crystal	symmetry	system	method	density of states within about 0.4 eV of the Fermi level [states/eV per atom]
orthorhombic ordered Zr1.5Ti1.5Au	Pmm2	-	r2SCAN+SOC	0.987
LaTiAlGe2	I-4m2	Mo substituting for Ti, 1 in 5	DFT (LDA)	0.785
orthorhombic Ru6 Sc5 Ti1	Cmmm	neutral ruthenium-site vacancy (V_Ru) (next to 6 Ru, 7 Sc and 1 Ti), 36-atom cell	HISS	0.444
tetragonal TiIr	-	-	DFT-PBEsol	0.925
tetragonal Al3 Ni1 Pt1 Ru1	P4mm	lead substitutional on platinum (Pb_Pt), 1 in 4	r2SCAN+SOC	0.354
orthorhombic Hf1 Rh1 Zn2	Cmm2	-	HSE12	0.359
monoclinic Hf3 N6 Sc2 Y1	C2/m	-	DFT-PBEsol	0.210
hexagonal Al1 Mo1 N1 Ti1	P63mc	antimony substitutional on molybdenum (Sb_Mo), 1 in 8	DFT-r2SCAN	0.596